First-principles data

With NEVPT2, we obtain for Mg2Sn3O8 [R-3m, no. 166] an energy of Ni²⁺'s ³T2 band of 1.25 eV, an energy of Ni²⁺'s ³T1(F) band of 2.09 eV and an energy of Ni²⁺'s ³T1(P) band of 3.64 eV.

Calculations on magnesium tantalate [P-31m, no. 162] with NEVPT2 yield an energy of Ni²⁺'s ³T2 band of 0.67 eV, an energy of Ni²⁺'s ³T1(F) band of 1.16 eV and an energy of Ni²⁺'s ³T1(P) band of 2.90 eV.

With NEVPT2, we obtain for Zn10Ti19O48 [C2, no. 5] an energy of Ni²⁺'s ³T2 band of 1.21 eV, an energy of Ni²⁺'s ³T1(F) band of 2.03 eV and an energy of Ni²⁺'s ³T1(P) band of 3.61 eV.

With NEVPT2, we obtain for magnesium metasilicate [P-1, no. 2] (ion: Ni2+, site: Mg) an energy of Ni²⁺'s ³T2 band of 0.97 eV, an energy of Ni²⁺'s ³T1(F) band of 1.64 eV and an energy of Ni²⁺'s ³T1(P) band of 3.27 eV.